the coherent interface of W(001) with TiN(001) (matched at 1:1 surface cells, rotated by 0°, TiN strained by 5.9% and 5.9%) was studied in r²SCAN (remark: an idealized interface; the partner is strained, as a thick film wouldn't be; a lower structure may exist), where its lowest formation energy of an interfacial W vacancy (against bulk W) equals 3.03 eV and its lowest formation energy of an interfacial W interstitial (against bulk W) equals 7.39 eV.